Computed values

1. HfZrSi2O8 [I-4m2], neutral O vacancy defect (site 2 of 2), 36-atom simulation cell: DFT-PBEsol maximum host-atom displacement 0.251 Å
2. TiNbP2 [Imm2], (100) surface, 5.0 Å film: DFT-PBE surface energy per unit area 2.32 J m⁻²